Compound; Space group; System; Theory; Change of the net moment by a vacancy [μB]
Cd3BeS4; I-42m; neutral S vacancy; DFT-r2SCAN; 0.00
Ba7AgGa5Se15; #159; neutral selenium vacancy; r2SCAN+rVV10; 0.00